- TaNi3 [Pm-3m], on the lattice of TaRh3: DFT (PBEsol) calculated energy gap 0.00 eV
- ordered Zn₀.₅Cd₀.₅S₀.₅Se₀.₂₅Te₀.₂₅ [Aem2, orthorhombic]: hybrid DFT (HSE06) onset of the high-absorption region (α ≥ 10/μm) 3.401 eV, optical reflectivity at a wavelength of 589 nm 20.86 %, refractive index n (λ = 589 nm) 2.673, absorption index k at 589 nm 0.135, refractive index n (λ = 193 nm) 2.551, absorption index k at 193 nm 2.099
- LuCuO₃ [Pbcm, orthorhombic]: hybrid DFT (HSE06) calculated energy gap 2.28 eV
- ordered ScNi₂Si₀.₅Ge₀.₅C [Amm2, orthorhombic]: DFT (r2SCAN) formation energy -0.48 eV per atom
- Hf₂MnIn [P4/mmm, tetragonal]: DFT (PBEsol) formation energy -0.23 eV per atom
- Ga₅Te₆ [C2/m, monoclinic]: HSE12s calculated energy gap 0.00 eV
- ordered HfPtS₁.₅Se₂.₅ [P3m1, trigonal], ε_[11̄00] = +2%, uniaxial: r2SCAN+D3(BJ) cell volume per atom 22.6 A^3/atom
- Rb2HgF6 [Fm-3m]: PET-MAD-S 1.6 (machine-learned potential) formation energy -1.98 eV per atom